DFT results

When the (031) twin boundary in monoclinic HfO2 is calculated with PBEsol (remark: not checked against measurements; the cut leaves faces that lie above the crystal's plain ones), the work of separation is 2.41 J/m².

When the (305)[010] symmetrical tilt grain boundary in C11b WSi₂ is calculated with r²SCAN (remark: not checked against measurements; a lower structure may exist), the work of separation is 3.59 J/m².

When the bcc Mo(110) / 35.6 O atoms per nm² / bcc Mo(110) junction (listed from the bottom up, close-packed rows parallel) is calculated with r²SCAN (remark: this method missed its lab check; an idealized interface; the parted faces rebuild; a lower structure may exist), the W_sep at the weakest cut is 0.89 J/m².

We ran r²SCAN on the Σ15 (5-12)[11-2] symmetric tilt grain boundary in fcc Ag (remark: not checked against measurements) and found that its work of separation is 1.65 J/m².

We ran r²SCAN on the Σ9 (110) twist grain boundary in fcc Al (remark: not checked against measurements; the cut leaves faces that lie above the crystal's plain ones) and found that its work of separation is 1.65 J/m².

We ran RPBE on the CsCl-type RuAl(110) / 7.9 Cl atoms per nm² / CsCl-type RuAl(110) junction (listed from the bottom up, close-packed rows parallel) (remark: the same calculation in r2SCAN missed its lab check; an idealized interface; a small or negative work is unsure) and found that its W_sep at the weakest cut is 0.00 J/m².

When 12.1 N atoms per nm² between two CsCl-type NiAl(110) crystals (layers listed bottom to top, close-packed directions aligned) is calculated with PBEsol (remark: the same calculation in r2SCAN missed its lab check; an idealized interface; the parted faces rebuild; a lower structure may exist), the W_sep at the weakest cut is 2.66 J/m².

When Σ5 [001](310) symmetric tilt grain boundary in fcc Au is calculated with r²SCAN (remark: not checked against measurements), the work of separation is 1.78 J/m².

We ran RPBE on the Σ13 (431)[-111] symmetric tilt grain boundary in fcc Cu (remark: not checked against measurements) and found that its work of separation is 1.96 J/m².

We ran r²SCAN on the Σ17 (410)[001] symmetric tilt grain boundary in rock-salt ZrN (remark: not checked against measurements) and found that its work of separation is 1.66 J/m².

When m-ZrO₂ (1̄21) twin boundary is calculated with r²SCAN (remark: not checked against measurements; a lower structure may exist), the work of separation is 1.76 J/m².

When the Σ29 (520)[001] symmetric tilt grain boundary in fcc Rh is calculated with r²SCAN (remark: not checked against measurements), the work of separation is 3.98 J/m².

We ran r²SCAN on a (426̄3) twin boundary in TaN with the WC structure (remark: not checked against measurements; a lower structure may exist) and found that its work of separation is 3.74 J/m².

When the Σ83 (735)[11-2] symmetric tilt grain boundary in CsCl-type RhAl is calculated with PBEsol (remark: not checked against measurements), the work of separation is 3.24 J/m².

When a (303̄5) twin boundary in MoP with the WC structure is calculated with r²SCAN (remark: not checked against measurements), the work of separation is 3.48 J/m².

We ran PBEsol on the (110)-oriented θ-CuAl₂ (Al-terminated)–C–θ-CuAl₂ (Al₂-terminated) sandwich with 8.2 interlayer atoms per nm² (layers listed bottom to top, close-packed directions aligned) (remark: the same calculation in r2SCAN missed its lab check; an idealized interface; the parted faces rebuild; a lower structure may exist) and found that its W_sep at the weakest cut is 2.29 J/m².

We ran RPBE on the (111)-oriented NiSi₂–F–NiSi₂ sandwich with Si-terminated CaF2-structure leads and 8 interlayer atoms per nm² (stack order from bottom to top, close-packed directions parallel, twin-related electrodes) (remark: the same calculation in r2SCAN missed its lab check; an idealized interface; a small or negative work is unsure; a lower structure may exist) and found that its W_sep at the weakest cut is 0.03 J/m².

We ran PBEsol on the bcc Nb Σ19[11̄0](116) STGB (remark: not checked against measurements) and found that its work of separation is 4.20 J/m².

When the Σ3 (771)/(113)[1-10] asymmetric tilt grain boundary in diamond-cubic C is calculated with r²SCAN (remark: not checked against measurements; a lower structure may exist; may depend on the cell's size), the work of separation is 8.51 J/m².

When the bcc W(110)/C/bcc W(110) junction with 7 C atoms per nm² (layers listed bottom to top, close-packed directions aligned) is calculated with PBEsol (remark: the same calculation in r2SCAN missed its lab check; an idealized interface), the W_sep at the weakest cut is 5.75 J/m².

We ran PBEsol on the (115)[11̄0] symmetrical tilt grain boundary in C11b MoSi₂ (remark: not checked against measurements) and found that its work of separation is 3.69 J/m².

When the Σ57 (227)[1-10] symmetric tilt grain boundary in fcc Ir is calculated with RPBE (remark: not checked against measurements; the cut leaves faces that lie above the crystal's plain ones), the work of separation is 4.26 J/m².

When the bcc Mo(110) / 7.5 F atoms per nm² / CsCl-type NiAl(110) junction (bottom-up sequence, lattice matching 9:6 (surface cells), largest strain 2.5%, in-plane rotation of close-packed rows 16° per successive crystal) is calculated with r²SCAN (remark: this method missed its lab check; an idealized interface; the parted faces rebuild; a lower structure may exist), the W_sep at the weakest cut is 1.73 J/m².

When the CsCl-type RuSi(110) / 6.7 Cl atoms per nm² / CsCl-type RuSi(110) junction (listed from the bottom up, close-packed rows parallel) is calculated with RPBE (remark: the same calculation in r2SCAN missed its lab check; an idealized interface; the parted faces rebuild; a small or negative work is unsure), the W_sep at the weakest cut is 0.09 J/m².